Compound	System	Theory	Remark	Result
4H-SiC	sulfur on the silicon site, at a cubic (k) Si lattice site, total spin moment 0 μB in the +2 charge state and 1 μB in the +1 charge state	HSE06 hybrid DFT	the same atoms are lower as another defect; the carrier changes its orbital on the way; such barriers missed their lab check, and real ones can be far lower	classical capture barrier from the configuration-coordinate curves (hole capture at charge +1) 0.25 eV
monolayer MoS<sub>2</sub> with 5.7 × 10¹⁴ cm⁻² of adsorbed oxygen	reaction H2O(g) → O(surface) + H2(g), surface area of 1.40 nm² per cell	RPBE//r2SCAN+rVV10	not checked against measurements; a rebuilt layer, which a real surface needn't reach	mean reaction energy (from zero up to this coverage) 1.61 eV
Ga(OH)<sub>2</sub>(H<sub>2</sub>O)–NH<sub>2</sub> + H2O (aqueous Ga–N cleavage, GaN cluster model)	neat H₂O, hydrolytic route, 3 added explicit H₂O	PBE0-D3(BJ)/SMD//B3LYP-D4	this method missed its lab check; includes the metal's uptake of water; the metal may hold too few waters	Gibbs energy of the reactant complex relative to the separated reactants (25 °C) 5.5 kJ/mol; Gibbs energy of the transition state relative to the separated reactants (Ga-N breaks, 25 °C) 46.0 kJ/mol; Gibbs energy of the product complex relative to the separated reactants (25 °C) 5.4 kJ/mol
N on O's site in amorphous Ga-Zn oxide (Ga:Zn = 2:1)	at an O site originally bonded to Ga at 1.85 Å, Ga at 1.92 Å, Zn at 2.20 Å, Zn at 2.24 Å	r2SCAN meta-GGA	a learned potential made the glass; not checked against measurements, and a related check on crystals missed; a single hole may be bound too weakly; one site in one model; may include the glass's own relaxation	transition level below conduction band (+1/0) 1.44 eV; transition level below conduction band (0/-1) 1.02 eV; transition level above valence band (+1/0) 0.60 eV; transition level above valence band (0/-1) 1.02 eV